First-principles data

At the r2SCAN-D4/SMD//B3LYP-D4 level, the aqueous cleavage of the Si-Si bond of SiH2(NH2)-SiH3 (a cluster model of silicon-rich nitride) by HF (3 further explicit waters, etchant at 1 mol/L, an alternative to the lowest path found, associative path) (remark: this method missed its lab check; rough, as a constrained structure stands in for a saddle) shows a Gibbs energy barrier at 25 °C (largest rise from the reactants or any minimum reached first) of 103.9 kJ/mol.